Compound; Space group; System; Theory; Remark; Only stable charge state [e]
wurtzite GaN; P63mc; As on N's site next to Sn on Ga's site; hybrid DFT (HSE06); shallow levels aren't counted; 1
α-OSn; P4/nmm; Y_Sn–K_Sn; hybrid DFT (HSE06); shallow levels aren't counted; 0
wurtzite ZnO; P63mc; interstitial Li; hybrid DFT (HSE06); shallow levels aren't counted; 1
Ge; -; Sb_Ge; hybrid DFT (HSE06); shallow levels aren't counted; 1